According to RPBE, aluminium arsenide in F-43m (sheared along [-1-12] on (111), cell otherwise free to relax) (remark: not checked against measurements; in r2SCAN an instability sets in before the peak) has a critical engineering shear strain at the stress peak of 29.9 %.
At the PBEsol level, the tetragonal (P42/nmc) phase of HfO2 doped with Y on 12.5% of cation sites, with 3.12% of the O sites vacant for charge compensation (epitaxially strained to the (001) plane of the polar phase at +2% biaxial strain, in its own lowest-energy orientation, single Hf28Y4O62 SQS) (remark: the same calculation in r2SCAN+rVV10 missed its lab check; the tetragonal cell is distorted, and is tetragonal only on average) shows a relative energy with respect to the ferroelectric Pca2_1 film of -4.0 meV per formula unit.
According to PBEsol on HSE06 geometries, the Sc–Ta complex (ScZr–TaZr) in monoclinic zirconium oxide in P21/c (charge +1, spin 1/2, about C1 symmetry, nucleus: O with 3 Zr at 2.06 to 2.16 Å, 2.73 Å from the atom with the most spin) (remark: the sign means little, as η is near 1) has an e²qQ/h for ¹⁷O of 0.89 MHz.
According to PBEsol on HSE06 geometries, Cd at a substitutional site (CdC) in cubic diamond (carbon) (charge -1, spin 1/2, about C3v symmetry, nucleus: C with 3 C at 1.48 to 1.50 Å and 1 Cd at 1.90 Å, 3.09 Å from the atom with the most spin, mean of 3 alike) (remark: a mean over unlike nuclei or directions) has an isotropic HFCC for ¹³C of 3.64 MHz, a ¹³C anisotropic hyperfine parameter b (A∥ = a + 2b) of 8.37 MHz and an atomic spin population (Voronoi partitioning) of 0.071 electrons.
At the r2SCAN on r2SCAN+rVV10 geometries level, the reaction Ge-Se + NH3 → Ge-NH2 + H-Se of one molecule with one Ge-Se bond in GeSe2 with an amorphous structure (one scissile bond of 2.4 Å selected for a low-lying transition state, with 4 Se around the target Ge and 2 Ge around the leaving Se, whose other bond is at 79° to it) (remark: barely checked against measurements; a learned potential made the glass; probably about 0.2 eV too low, to judge by coupled cluster on molecules; a higher saddle may lie on the way) shows a barrier height ΔE‡ relative to the infinitely separated molecule and glass of 0.47 eV and a barrier height from the molecule's lowest-energy configuration adjacent to the bond of 0.78 eV.
At the optB88-vdW//rev-vdW-DF2 level, SiHI2 on Si-terminated NbSi2(10-12) with 7.8 preadsorbed CH3 per nm² (slab cell with a surface area of 1.53 nm²) (remark: the same calculation in rev-vdW-DF2 missed its lab check on clean surfaces; the surface itself rearranges; the layer rearranges into a higher form than its reference, and a lower one may exist; an adsorbate has partly split; may include a further rebuilding of the surface) shows a formation energy taking HI(g), SiH4(g) and H2(g) as reference states of -1.57 eV.
At the HSE06 (partly with r2SCAN force constants) + T-matrix and Boltzmann transport level, a K atom occupying a Si lattice site (KSi) in beta-trisilicon tetranitride in P63/m (1×10²⁰ cm⁻³ defects in the -3 charge state, K displaced on relaxation into an interstitial–vacancy-like pair, without phonon–carrier scattering) (remark: the same calculation in r2SCAN missed its lab check on dopants that give free carriers; the defect's scattering is probably a little low; this method makes the pure crystal's conductivity far too high; rough, as a distortion around the defect is nearly unstable) shows an average phonon-defect scattering rate at 2 THz of 1.5 ns⁻¹, an average phonon-defect scattering rate at 3 THz of 120 ns⁻¹, an average phonon-defect scattering rate at 4 THz of 27 ns⁻¹, an average phonon-defect scattering rate at 6 THz of 170 ns⁻¹, an average phonon-defect scattering rate at 8 THz of 240 ns⁻¹ and an average phonon-defect scattering rate at 12 THz of 210 ns⁻¹.
At the RPBE//rev-vdW-DF2 level, the reaction AlH3(N(CH3)3)* → AlH2(N(CH3)3)* + H* on Al/Sc-terminated Al3Sc(111) precovered with 3.4 N(CH3)2 per nm² (slab cell with a surface area of 1.16 nm²) (remark: the layer rearranges into a higher form than its reference, and a lower one may exist) shows an E_a,app (from the gas-phase reactant) of 1.19 eV.
At the DLPNO-CCSD(T)/CBS//B3LYP-D4 plus ωB97M-V/SMD solvation level, the aqueous oxidation of the Si-P bond of Si(OH)3-PH2 (a cluster model of phosphorus-doped silicon) by H2O2 (3 extra explicit H2O, [etchant] = 1 M, multistep oxidation pathway) (remark: this method missed its lab check; in ωB97M-V/SMD it lies below a neighboring minimum, so is no barrier from that side) shows an activation free energy ΔG‡ from the isolated reactants to TS1 at 25 °C (H transfer with formation of the Si-O bond) of 79.9 kJ mol⁻¹.
According to PBEsol ΔSCF on r2SCAN+rVV10 geometries, a C atom (bonded to 3 H and C; one of 6 alike) of intact adsorbed SiH2(NHtBu)2 on pristine monoclinic HfO2(-111) (at a coverage of 0.76/nm²) (remark: its lab check passed, but had no case like this; at best metastable, as a reacted form is lower) has a BE(C 1s) relative to E_vac of the surface prior to adsorption (single-line experimental calibration) of 289.94 eV.
At the PBEsol level, the band of the antisymmetric N-C stretch of CH bonded to two C and N (mixed with the rock of CH3 bonded to C; one mode per cell) at the reacting site after the step SiH3(NiPr2) → SiH3* + NiPr2* on pristine Ru(0001) slab (1.0 nm² per periodic cell) (remark: not checked against measurements; the product may have lower forms) shows an out-of-plane IR intensity per cell of 0.0 km/mol.
At the HSE06 ΔSCF on r2SCAN+rVV10 geometries level, a surface Ge atom (bonded to 2 Ge, and to Mo of the adsorbate; 0.1 Å below the adsorbate-free surface's top heavy atom) beside the adsorbed product of the step MoO2Cl* → MoO2* + Cl* (earlier: MoO2Cl2 dissociates at its bond to Cl) on bare Ge(100), with buckled dimers (p(2×2)) (coverage 0.78 per nm²) (remark: its lab check passed, but had no case like this; a 3p hole stands in for the 3d one; the product may have lower forms) shows a BE(Ge 3d5/2) relative to E_vac of the surface prior to adsorption (single-line experimental calibration) of 33.89 eV and a XPS chemical shift of Ge 3d5/2 from the substrate component of 0.06 eV.
According to r2SCAN, an O atom (neighbours Ga at 1.97 Å (which has 4 O), Zn at 1.97 Å (4 O), Ga at 1.98 Å (4 O), Zn at 2.13 Å (4 O); 2.61 Å from the defect) at an O vacancy holding two H (charge 0; as two H on metals; the missing O was bonded to 2 Ga and 1 Zn; nearest metals Ga at 1.8 Å, Zn at 2.0 Å, Zn at 3.0 Å, Zn at 3.1 Å and Ga at 3.2 Å) in amorphous GaZnO_x (Ga/Zn = 1/1) (remark: not checked against measurements; a learned potential made the glass; includes a lasting rearrangement of the glass; with the core hole its sign may differ) has an initial-state O 1s core-level shift (CLS) from the mean O binding energy in the defect-free film of 0.68 eV and an O 1s BE shift (initial state only, same atom, defective minus pristine) of 1.02 eV.
At the HSE06 (relaxed in HSE06) level, H at an interstitial site in amorphous In-Ga oxide (In:Ga = 2:1 at. ratio) (remark: a learned potential made the glass; the activation energy is too high, to judge by measurements) shows a standard deviation over samples of the long-range migration barrier from the deepest site, charge +1 of 0.11 eV.
According to r2SCAN + transition-state theory with a kT/h prefactor, regular Al-O bond near the a-Al2O3/a-SiO2 interface (0.1 Å into the amorphous Al2O3 from interface 2, total charge 0, reaction: Al-O + H2 → Al-H + H-O) (remark: one path at one site in one model; the bonds that change differ from those named; more than one step, with one saddle converged; not checked against measurements) has a log10 k_f (k_f in s⁻¹, ZPE-corrected) at 125 °C of -13.3, a log10 k_f (k_f in s⁻¹, ZPE-corrected) at 400 °C of -2.3, a log10 of the reverse-reaction rate per second with zero-point vibrational energy correction, 125 °C of -0.7 and a log10 of the reverse-reaction rate per second with zero-point vibrational energy correction, 400 °C of 5.1.
At the r2SCAN+rVV10 level, a single Al adatom on bare anatase TiO2(101) (remark: this method missed its lab check on barriers; the adatom is metastable, as it's lower once it enters or rearranges the surface; it lies within the top layers, so is no ordinary adatom; the program warned about an electronic state) shows an E_d (hopping, easiest direction) of 1.653 eV and a surface migration energy by the hopping mechanism, second easiest direction of 2.356 eV.
At the RPBE//rev-vdW-DF2 level, Al(CH3CH(CH2)CH3)3 adsorbed on Al-terminated RuAl(100) precovered with 6.2 CO per nm² (slab cell with a surface area of 1.61 nm²) (remark: the same calculation in rev-vdW-DF2 missed its lab check on clean surfaces; the layer rearranges into a higher form than its reference, and a lower one may exist; an adsorbed state may be short-lived) shows an energy of adsorption (negative = exothermic) of 1.43 eV.
According to r2SCAN+rVV10, the band of the bend of OH bonded to Al and Hf (one mode per cell) at the reacting site after the step Hf-O-H* + AlMe3 → Hf-O-AlMe2* + CH4 (earlier: HfCl4 binds at O-H and loses Cl as HCl, then H2O replaces the grafted group's Cl with OH, releasing HCl (three times)) on SiO2(101) (α-cristobalite, 4.9 single silanols/nm²) (1.6 nm² per periodic cell) (remark: such values missed their lab check in r2SCAN+rVV10; the product may have lower forms) has a harmonic frequency ω of 790 cm^-1.
According to PBEsol on r2SCAN geometries, Os diffusing by the vacancy mechanism in pentatitanium trisilicide in P63/mcm (substitutional on the Ti site, paired with a Ti vacancy, chemical potentials limited by the elemental phases or spontaneous vacancy formation, competing compounds neglected) (remark: the same calculation in r2SCAN missed its lab check; diffusion in real samples may be far faster) has a diffusion activation energy at the equilibrium vacancy concentration under Ti-rich conditions of 6.12 eV and a diffusion activation energy at the equilibrium vacancy concentration under Si-rich conditions of 4.77 eV.
According to r2SCAN, a freestanding 0.87-nm-thick (111)-oriented thin film of titanium disilicide in Fddd (axes labelled so that a is shortest and c longest, 14-layer slab, both surfaces Si-terminated, cut plane 0.28 Å above the next Si layer, 4.4 Cl atoms/nm² in an ordered overlayer on the upper surface) (remark: not checked against measurements; for the clean film: partly reconstructed from the ideal cut) has an E_ads per Cl atom (vs. ½ Cl2, negative = exothermic, ZPE excluded) of -2.00 eV.
According to ωB97X-D3(BJ), the transition state of the gas-phase protolysis Nb((CH3)3CN)(N(CH3)2)3 + CH3CH(CH3)OH → Nb(CH3CH(CH3)O)((CH3)3CN)(N(CH3)2)2 + HN(CH3)2 (singlet pathway) has a H···N separation in the nascent bond of 1.40 Å and a MBO of the forming H–N bond of 0.29.
At the PBEsol ΔSCF on r2SCAN+rVV10 geometries level, a surface Zn atom (bonded to 4 O, and to O of the adsorbate; 1.2 Å below the adsorbate-free surface's top heavy atom; one of 2 alike) beside intact adsorbed hexafluoroacetylacetone (enol) on hydroxylated wurtzite ZnO(0001), with 5.6 bridging OH per nm² (coverage 0.92 per nm²) (remark: its lab check passed, but had no case like this; the slab has an unscreened polarization field; the slab's own field lowers the top's lines by roughly 0.2 eV against the substrate's; its calibration, in a metal, may not carry over; a bond of the surface opens) shows a BE(Zn 2p3/2) relative to E_vac of the surface prior to adsorption (single-line experimental calibration) of 1024.21 eV.
At the optB86b-vdW on r2SCAN geometries level, Ca diffusing by the vacancy mechanism in titanium in P63/mmc (replacing titanium, with a titanium-site vacancy as its partner) (remark: the same calculation in r2SCAN missed its lab check on differences between solutes; a structure wasn't relaxed in its final electronic state) shows an E_a for diffusion, equilibrium c_v of 2.41 eV and a diffusion activation energy at constant vacancy concentration of 0.23 eV.
According to r2SCAN on r2SCAN+rVV10 geometries, intact adsorbed HNEtMe on bare Ir(111) (coverage 0.98 per nm²) has a work function after adsorption of 4.22 eV.
According to r2SCAN+rVV10, perovskite-phase SrTiO3 with Ba occupying 6 of the Sr sites and Zr occupying 6 of the Ti sites in 8 formula units (stress-free SQS, one configuration, sp. gr. Cm, pseudocubic c ≥ b ≥ a) (remark: not checked against measurements; the cell is polar, so this may be a frozen ferroelectric's response; omits the quantum motion that keeps real SrTiO3 non-polar; includes local shifts around the defects) has a P_ion (formal charges) of 8.2 μC/cm².
At the r2SCAN+rVV10 level, a single Ni adatom on bare CoSi2(111), ending in a Si-Co-Si trilayer shows a nearest-neighbor Si distance at the lowest-energy site of 2.21 Å, a z_ad − z_top(clean) at the lowest-energy site of 0.61 Å, a Bader charge at the lowest-energy site of -0.29 e and an absolute Hirshfeld spin moment of the adatom at its most stable site of 0.00 μ_B.
According to RPBE//rev-vdW-DF2, the Rh(acac)3 adsorbate on the Al/Rh-terminated RhAl(110) slab (acac: acetylacetonate) (remark: the same calculation in rev-vdW-DF2 missed its lab check) has an energy of adsorption (negative = exothermic) of 1.96 eV.
According to HSE06 ΔSCF, an O atom (bonded to 2 Si at 1.59 to 1.66 Å with an angle of 167°; 2.6 Å from the defect's centre; 0.3 Å into the amorphous Si2N2O from the interface) at an O vacancy (charge 0; 0.1 Å into the Si from the interface) in a stack of Si2N2O/Si(001) (remark: atoms' shifts narrowly missed their lab check; one small model of the interface) has a core-level shift (CLS) of O 1s from its mean binding energy inside the pristine (defect-free) amorphous Si2N2O of 0.09 eV.
According to ωB97M-V//r2SCAN+rVV10, the reaction Y(OCH3)3* → Y vacancy + Y(OCH3)3(g) at a top Y atom (originally bonded to 3 O and 3 F) on fluorinated bixbyite Y2O3(111), F areal density 3.1 × 10¹⁴ cm⁻² (1.94 nm² slab cell) (remark: not checked against measurements) has a desorption energy of the volatile etch product of 9.18 eV.
According to r2SCAN+rVV10, polar orthorhombic (Pca21) ZrO2 with Ge on 3.12% of the cation sites and Sn on 3.12% of the cation sites (0 GPa, one Zr30GeSnO64 quasirandom supercell, spatially uniform +P to −P switching, tetragonal pathway) has a mean displacement of the anion sublattice relative to the cation sublattice of 0.519 Å and an effective charge of an anion over its travel of -1.95 e.
At the r2SCAN+rVV10 level, a top Zr atom (originally bonded to 6 O) carrying 4 tfac (the surface has 4 H on its O atoms; tfac = trifluoroacetylacetonate) on bare (-111) surface of monoclinic ZrO2 (1.33 nm² slab cell) (remark: a state may be metastable; crowded by its periodic images) shows a Zr atom outward displacement of 2.30 Å.
At the ωB97X-D3(BJ) level, the gas-phase protolysis Cu(hfac)(vtms) + H2O2 → Cu(vtms)(OOH) + Hhfac (Hhfac: hexafluoroacetylacetone (enol), hfac: hexafluoroacetylacetonate, vtms: vinyltrimethylsilane, SiC5H12) shows a bond length r(Cu–O) (reactant 1, reacting bond) of 1.97 Å, a Mayer bond order of the first reactant's reacting copper–oxygen bond of 0.84, a Hirshfeld charge of Cu in the first reactant of 0.46 e, a H–O interatomic distance for the bond undergoing reaction in the second reactant of 0.97 Å and a Mayer bond index for the H-O bond that reacts in the second reactant of 0.98.